orthorhombic ordered InAs0.25Sb0.25P0.5 [Amm2, no. 38] by DFT (PBE) -> average nearest-neighbor distance around P (CN = 4) 2.622 angstrom
alpha-Ti [P63/mmc], neutral Ti vacancy, 36-atom cell, from the pure elements by DFT (PBE) -> ΔEf 2.1 eV; vs expt.: Ti (P63/mmc): vacancy formation energy = 1.27 eV
monoclinic ordered W0.5Mo0.5S2 [Cm, no. 8] by PBE+D3(BJ) (remark: doubtful) -> effective mass of electrons 0.71 m_e
ScGaO3 [Cm] by DFT (r2SCAN) -> a 11.83 angstrom, cell length b 3.093 angstrom, c-axis length 6.410 angstrom
B2 TiOs [Pm-3m], (110) surface, 8.7 Å film by DFT (PBEsol) -> ⟨dNN⟩ 2.589 angstrom, film thickness measured between the outermost atomic centers 6.512 angstrom, minimum distance between any two atoms 2.524 angstrom
orthorhombic VSnO4(100) [Cmmm, no. 65], film thickness 9.7 Å by vdW-DF-C09 -> magnetic moment per atom 0.2 μB/atom
yttrium (Y), (0001) surface slab, around 11 angstroms thick, outermost yttrium swapped out for hafnium by DFT (PBEsol) -> near-Fermi-level density of states (DOS, window half-width ≈ 0.2 eV) 2.129 states/eV per atom
cryolite-type Na3ScCl6(010), film thickness 3.6 Å by DFT (PBE) -> surface energy γ 0.3 J/m^2
rhombohedral ordered Sc0.5Al0.5N [R-3m, no. 166] by MACE-MPA-0+D3(BJ) (machine-learned potential) -> formation enthalpy -1.7 eV atom⁻¹
rhombohedral LiAlC2O6 [R-3, no. 148], P on the O site, sublattice concentration 1/24 by HSE06@PBE -> calculated energy of the lowest unoccupied state relative to the highest occupied state 2.481 eV, total spin magnetic moment of the cell 1 Bohr magnetons, maximum local spin moment 0.318 Bohr magnetons
monoclinic K4Na4AsPCl2 [Pm, no. 6], neutral vacant Na site (next to 3 Cl and 1 P), 24-atom supercell, referenced to the pure elements by DFT (PBEsol) -> ΔEf 0.5 eV
orthorhombic MgCd2S3(100) [Pmn21, no. 31], film thickness 6.1 Å by WC -> electron affinity 3.6 eV